r²SCAN gives Tl₂Ba₂O₅ (Pnma, orthorhombic) a r2SCAN-calculated gap in the absence of spin-orbit effects of 0.77 eV.
r²SCAN predicts that BaCaHfZrO₆ (F-43m, cubic) has a r2SCAN-calculated gap in the absence of spin-orbit effects of 4.01 eV.
r²SCAN predicts that ThNH (F-43m, cubic) has a r2SCAN-calculated gap in the absence of spin-orbit effects of 2.74 eV.
r²SCAN gives HfSe₂S (P2₁/m, monoclinic) a r2SCAN-calculated gap in the absence of spin-orbit effects of 0.61 eV.
r²SCAN predicts that Sr₃CeS₇ (Imm2, orthorhombic) has a r2SCAN-calculated gap in the absence of spin-orbit effects of 1.12 eV.
r²SCAN predicts that Ba2V4Te3O18 (C2/c) has a r2SCAN-calculated gap in the absence of spin-orbit effects of 3.20 eV.
r²SCAN predicts that Rb₂TiI₄Br₂ (C2/m, monoclinic) has a r2SCAN-calculated gap in the absence of spin-orbit effects of 1.16 eV.
r²SCAN gives HgP₂ (P-3m1, trigonal) a r2SCAN-calculated gap in the absence of spin-orbit effects of 0.29 eV.
r²SCAN gives Na2PdTeO6 (P-31c) a r2SCAN-calculated gap in the absence of spin-orbit effects of 2.10 eV.
r²SCAN predicts that HgMoO4 (C2/c) has a r2SCAN-calculated gap in the absence of spin-orbit effects of 2.58 eV.
r²SCAN gives Ba2LuS3Br (P4/nmm) a r2SCAN-calculated gap in the absence of spin-orbit effects of 2.78 eV.
r²SCAN predicts that Na2MgCdF6 (P21/c) has a r2SCAN-calculated gap in the absence of spin-orbit effects of 5.67 eV.
r²SCAN predicts that K₄Ti₂(PO₄)F₉ (P2₁/c, monoclinic) has a r2SCAN-calculated gap in the absence of spin-orbit effects of 3.63 eV.
r²SCAN predicts that LiAcTeO₅ (C2/c, monoclinic) has a r2SCAN-calculated gap in the absence of spin-orbit effects of 3.44 eV.
r²SCAN gives Na₃B₇O₁₂ (P-1, triclinic) a r2SCAN-calculated gap in the absence of spin-orbit effects of 5.54 eV.
r²SCAN gives TlScP2Se7 (C2) a r2SCAN-calculated gap in the absence of spin-orbit effects of 1.69 eV.
r²SCAN gives C11H12O2 (P-1) a r2SCAN-calculated gap in the absence of spin-orbit effects of 3.36 eV.
r²SCAN gives δ-TaON a r2SCAN-calculated gap in the absence of spin-orbit effects of 1.95 eV. As measured, TaON (P21/c) has a band gap of 2.5 eV.
r²SCAN gives K2HfWO6 (Fm-3m) a r2SCAN-calculated gap in the absence of spin-orbit effects of 2.48 eV.
r²SCAN predicts that Cu₂CdSnTe₃S (Cm, monoclinic) has a r2SCAN-calculated gap in the absence of spin-orbit effects of 0.19 eV.
r²SCAN predicts that Rb₅Hf₂F₁₃ (C2/m, monoclinic) has a r2SCAN-calculated gap in the absence of spin-orbit effects of 7.02 eV.
r²SCAN gives Rb3InBr4 (I4/mmm) a r2SCAN-calculated gap in the absence of spin-orbit effects of 2.90 eV.
r²SCAN predicts that BaBr2F8 (I-4) has a r2SCAN-calculated gap in the absence of spin-orbit effects of 3.90 eV.
r²SCAN gives Li₂HgCdF₆ (Cm, monoclinic) a r2SCAN-calculated gap in the absence of spin-orbit effects of 3.12 eV.
r²SCAN gives RbSn2BrCl4 (I4/mcm) a r2SCAN-calculated gap in the absence of spin-orbit effects of 2.87 eV.
r²SCAN gives RbK(OH)₂ (I4/m, tetragonal) a r2SCAN-calculated gap in the absence of spin-orbit effects of 4.77 eV.
r²SCAN predicts that Sr₂ZnAsP (Cmc2₁, orthorhombic) has a r2SCAN-calculated gap in the absence of spin-orbit effects of 0.95 eV.
r²SCAN gives YAg₂F₅ (Pnma, orthorhombic) a r2SCAN-calculated gap in the absence of spin-orbit effects of 2.30 eV.
r²SCAN gives K₂NaInH₆ (Fm-3m, cubic) a r2SCAN-calculated gap in the absence of spin-orbit effects of 1.74 eV.
r²SCAN predicts that CeSe₄Br₆ (P-1, triclinic) has a r2SCAN-calculated gap in the absence of spin-orbit effects of 1.07 eV.
r²SCAN predicts that LiTlO2 (I41/amd) has a r2SCAN-calculated gap in the absence of spin-orbit effects of 0.63 eV.
r²SCAN predicts that CdZnAsI (R3m, rhombohedral) has a r2SCAN-calculated gap in the absence of spin-orbit effects of 0.70 eV.